| formula | system | functional | remark | free-energy change ΔG from reactants to products at 25 °C [kJ mol⁻¹] |
|---|---|---|---|---|
| solution-phase reaction H2O2 + In(OH)2(NHInF2(H2O))(H2O) → InF2(OOH)(H2O) + In(OH)2(NH2)(H2O) (H2O solvent) | purely implicit solvation in pure water, undissociated molecules at 1 M | DLPNO-CCSD(T)/CBS//B3LYP-D4 plus ωB97M-V/SMD solvation | checked against only a few measurements | 23.0 |